{"formula": "Si(110)/SiO2/HfO2 stack", "case": "O atom (bonded to 2 Si at 1.62 to 1.63 Å with an angle of 132°; 2.6 Å from the defect's centre; 2.2 Å into the amorphous SiO2 from the SiO2/HfO2 interface nearest the channel's upper face) at an O vacancy (charge 0; 1.0 Å into the amorphous SiO2 from the SiO2/HfO2 interface nearest the channel's upper face) in a stack", "xc": "PBEsol ΔSCF on HSE06 geometries", "remark": "atoms' shifts narrowly missed their lab check; one small model of the interface", "O 1s core-level shift (CLS) referenced to the mean binding energy within the a-SiO2 on the channel's upper side in the absence of the defect [eV]": -0.10, "ΔE_IS(O 1s) relative to the mean line in defect-free amorphous SiO2 on the channel's upper face [eV]": 0.09, "ΔE_FS(O 1s) relative to the mean line in defect-free amorphous SiO2 on the channel's upper face [eV]": -0.19}
{"formula": "indium zinc oxide (amorphous, 2 In per 1 Zn)", "case": "O atom (neighbours Zn at 2.03 Å (which has 4 O), Zn at 2.08 Å (4 O), In at 2.09 Å (5 O), In at 2.17 Å (5 O); 3.36 Å from the defect) at an O vacancy (charge +2; the missing O was bonded to 3 In; nearest metals In at 2.0 Å, In at 2.3 Å, Zn at 3.3 Å, In at 3.3 Å and In at 3.6 Å)", "xc": "r2SCAN ΔSCF", "remark": "not checked against measurements; a learned potential made the glass; the structure isn't a minimum in HSE06; includes a lasting rearrangement of the glass; without the cell's charged background, about 0.2 eV higher per unit of positive charge", "O 1s core-level binding energy shift relative to the O average in the defect-free film [eV]": -0.11}
{"formula": "bilayer of a-Al2O3 on top of a-InGaZn4O7", "case": "O atom (bonded to 3 Al at 1.73 to 2.01 Å; 1.4 Å from the defect's centre; 2.3 Å into the amorphous Al2O3 from the interface) at an O vacancy with added 2 H (charge +2; 1.4 Å into the amorphous Al2O3 from the interface) in a stack", "xc": "HSE06 ΔSCF", "remark": "atoms' shifts narrowly missed their lab check; one small model of the interface; includes a wider rearrangement of the stack", "O 1s binding energy shift relative to the average inside the defect-free amorphous Al2O3 [eV]": 0.62}
{"formula": "tetragonal strontium titanate", "sg": "I4/mcm", "case": "Cd_{Ti} center, charge -2, atom: O with 1 Ti at 1.81 Å, 1 Cd at 2.16 Å and 4 Sr at 2.51 to 3.11 Å, 2.2 Å from the defect", "xc": "r2SCAN ΔSCF", "remark": "such values missed their lab check", "O 1s binding energy shift with respect to the corresponding site in the pristine bulk [eV]": -0.15, "O 1s core-level binding energy shift relative to the average over O sites in the perfect crystal [eV]": -0.15, "O 1s initial-state CLS vs. the equivalent site in defect-free bulk [eV]": -0.18, "final-state contribution to the O 1s core-level shift relative to the same site in the perfect crystal [eV]": 0.03}
{"formula": "m-phase HfO2(001) on an amorphous SiO2 layer", "case": "O atom (bonded to 1 Si at 1.62 Å and 2 Hf at 2.08 to 2.48 Å; 2.8 Å from the defect's centre; 0.2 Å into the monoclinic HfO2 from the interface) at an O vacancy (charge 0; 0.6 Å into the amorphous SiO2 from the interface) in a stack", "xc": "PBEsol ΔSCF on HSE06 geometries", "remark": "atoms' shifts narrowly missed their lab check; one small model of the interface", "E_B(O 1s) − mean E_B(O 1s, interior of defect-free monoclinic HfO2) [eV]": 0.37, "initial-state O 1s binding-energy shift with respect to the mean peak position inside the monoclinic HfO2 without the defect [eV]": -0.17, "final-state contribution to the O 1s core-level shift relative to the average line inside defect-free monoclinic HfO2 [eV]": 0.54}
{"formula": "Al2O3 on the cation-terminated (001) face of In0.5Ga0.5As", "case": "O atom (bonded to 3 Al at 1.75 to 1.86 Å; 1.6 Å from the defect's centre; 2.2 Å into the amorphous Al2O3 from the interface) at an O vacancy (charge 0; 1.7 Å into the amorphous Al2O3 from the interface) in a stack", "xc": "r2SCAN ΔSCF on HSE06 geometries", "remark": "atoms' shifts narrowly missed their lab check; one small model of the interface; the alloy is an ordered stand-in; includes a wider rearrangement of the stack; its carriers may lie in a trap of the stack's own", "O 1s core-level shift (CLS) referenced to the same atom in the defect-free cell [eV]": 2.46}
{"formula": "Pd(111) (clean surface)", "case": "O atom (bonded to Ru, and to Pd of the surface; one of 3 alike) of intact adsorbed RuO4, surface coverage 0.95 nm⁻²", "xc": "RPBE ΔSCF on r2SCAN+rVV10 geometries", "remark": "not checked against measurements", "O 1s binding energy shift relative to O bonded to Ru in gas-phase RuO4 (work function of the adsorbate-free surface added) [eV]": -4.42}
{"formula": "single-layer MoS2 with an amorphous SiO2 overlayer", "case": "O atom (bonded to 2 Si at 1.62 to 1.65 Å with an angle of 119°; 2.7 Å from the defect's centre; 6.0 Å into the amorphous SiO2 from the other interface) at an O vacancy (charge 0; 7.6 Å into the amorphous SiO2 from the interface) in a stack", "xc": "HSE06 ΔSCF on HSE06+D3(BJ) geometries", "remark": "atoms' shifts narrowly missed their lab check; one small model of the interface", "O 1s core-level shift (CLS) referenced to the same atom in the defect-free cell [eV]": -0.37}
{"formula": "amorphous Al2O3 on β-Ga2O3(-201)", "case": "O atom (bonded to 3 Al at 1.77 to 1.92 Å; 3.2 Å from the defect's centre; 3.2 Å into the amorphous Al2O3 from the interface) at an O vacancy with added H (charge +1; 0.9 Å into the amorphous Al2O3 from the interface) in a stack", "xc": "r2SCAN ΔSCF on HSE06 geometries", "remark": "atoms' shifts narrowly missed their lab check; one small model of the interface; the glass has partly ordered; includes this model's interface dipole", "shift in O 1s binding energy relative to the average O 1s line in pristine β-Ga2O3 [eV]": 0.56}
{"formula": "pristine (010) facet of β-phase Ga2O3", "case": "O atom (in OH; bonded to H, and to 2 Ga of the surface) of the adsorbed product of the step H2O → OH* + H* (H2O dissociates at a bond to H), surface coverage 0.73 nm⁻²", "xc": "PBEsol ΔSCF on r2SCAN+rVV10 geometries", "remark": "not checked against measurements; the surface is metastable, as it has a lower form; the product may have lower forms", "ΔBE(O 1s) vs. gas-phase H2O (reference O bonded to 2 H) [eV]": -1.61}
{"formula": "amorphous oxide with a metal composition of In:Ga:Zn = 1:1:4", "case": "O atom (neighbours Zn at 1.94 Å (which has 5 O), Zn at 2.02 Å (4 O), In at 2.08 Å (5 O), Zn at 2.19 Å (4 O); 2.21 Å from the defect) at an O vacancy with one H 4.2 Å away (charge -1; as H on metal; the missing O was bonded to 1 In and 3 Zn; the metals nearest to the vacant site are Ga at 1.5 Å, In at 1.8 Å, Zn at 2.5 Å, Zn at 2.6 Å and Zn at 3.3 Å)", "xc": "HSE06 ΔSCF on r2SCAN geometries", "remark": "not checked against measurements; a learned potential made the glass; metals trap two of the electrons, and in HSE06 such forms are almost never as stable as charge +1; without the cell's charged background, about 0.2 eV higher per unit of positive charge", "O 1s core-level binding energy shift relative to the O average in the defect-free film [eV]": -1.47}
{"formula": "atomistic model 2 of the all-amorphous SiO2-on-InGaZnO4 stack", "case": "O atom (bonded to 1 Si at 1.67 Å, 1 Zn at 1.89 Å and 1 In at 2.08 Å; 2.6 Å from the defect's centre; 0.5 Å into the amorphous SiO2 from the interface) at an O vacancy with added 2 F (charge 0; 1.8 Å into the amorphous SiO2 from the interface) in a stack", "xc": "r2SCAN ΔSCF on HSE06 geometries", "remark": "atoms' shifts narrowly missed their lab check; one small model of the interface; includes this model's interface dipole", "O 1s binding energy shift relative to the average inside the defect-free amorphous InGaZnO4 [eV]": 0.57}
{"formula": "amorphous oxide with a metal composition of In:Ga:Zn = 3:2:1", "case": "O atom (of those within 4 Å) whose 1s level changes most at an O vacancy holding two H (charge 0)", "xc": "HSE06 ΔSCF on r2SCAN geometries", "remark": "not checked against measurements; a learned potential made the glass; some sites include a lasting rearrangement of the glass", "O 1s XPS binding-energy shift from the element's mean in the defect-free film (8-site average) [eV]": -0.09, "E_b(O 1s, lowest of 8 sites) − E_b(O 1s, defect-free film mean) [eV]": -0.89, "highest of 8 site-resolved oxygen 1s binding-energy shifts, with the oxygen mean in the defect-free film taken as zero [eV]": 1.03, "1-standard-deviation spread of the O 1s XPS chemical shift over 8 sites [eV]": 0.61}
{"formula": "a-InGaZnO4 (6.9 OH/nm²)", "case": "O atom (in C5H8InO3; bonded to C and In; one of 2 alike) of the adsorbed product of the step O-In(acac)2* + H2O → O-In(OH)(acac)* + Hacac (earlier: In(acac)3 binds at O-H and loses acac as Hacac), surface coverage 0.86 nm⁻²", "xc": "r2SCAN ΔSCF on r2SCAN+rVV10 geometries", "remark": "not checked against measurements; one small patch, and a learned potential made the glass; the surface is metastable, as it has a lower form; the product may have lower forms", "core-level O 1s binding-energy shift (relative to O bonded to C and In in gaseous In(acac)3) [eV]": -0.54, "initial-state part of the O 1s shift (relative to O bonded to C and In in gaseous In(acac)3) [eV]": 0.39}
{"formula": "Al2O3-on-silicon system with (001) substrate orientation", "case": "O atom (bonded to 1 Si at 1.67 Å and 1 Al at 1.85 Å with an angle of 134°; 3.7 Å from the defect's centre; 0.2 Å into the amorphous Al2O3 from the interface) at interstitial H (charge -1; 0.9 Å into the Si from the interface) in a stack", "xc": "HSE06 ΔSCF", "remark": "atoms' shifts narrowly missed their lab check; one small model of the interface", "O 1s core-level shift (CLS) referenced to the same atom in the defect-free cell [eV]": -1.68}
{"formula": "gallium zinc oxide (amorphous, 1 Ga per 2 Zn)", "case": "O atom (neighbours Ga at 1.86 Å (which has 5 O), Zn at 1.97 Å (4 O), Zn at 1.99 Å (4 O), Zn at 2.28 Å (3 O); 2.77 Å from the defect) at interstitial H (charge -1; as H on metal; nearest metals Zn at 1.6 Å, Ga at 2.9 Å, Zn at 3.0 Å, Zn at 3.2 Å and Ga at 3.4 Å)", "xc": "r2SCAN ΔSCF", "remark": "not checked against measurements; a learned potential made the glass; usually not the lowest form at this charge; without the cell's charged background, about 0.2 eV higher per unit of positive charge", "O 1s core-level binding energy shift relative to the O average in the defect-free film [eV]": -0.21}